DFT results

| Formula | Symmetry | System | experiment | Functional | Calculated band gap [eV] |
|---|---|---|---|---|---|
| iridarsenite (IrAs2) | No. 14 | on the r2SCAN structure | optical gap = 1.0 eV (298 K, approximate) | r2SCAN0 | 1.99 |